hexagonal Y3Ir2AgIn3 (P-62m, hexagonal); PBEsol; lowest optical phonon at the zone centre (negative if imaginary): 66.11 cm⁻¹
tetragonal RhAg2Zn5 (I4/mmm, tetragonal); PET-MAD-S 1.6 (machine-learned potential); lowest optical phonon at the zone centre (negative if imaginary): 85.49 cm⁻¹
trigonal La2Pt3PdSn2 (P3m1, trigonal); MACE-MPA-0 (machine-learned potential); lowest optical phonon at the zone centre (negative if imaginary): 46.23 cm⁻¹
monoclinic Ru6Pt (C2/m, monoclinic); PET-OMAD-S (machine-learned potential); lowest optical phonon at the zone centre (negative if imaginary): 112.1 cm⁻¹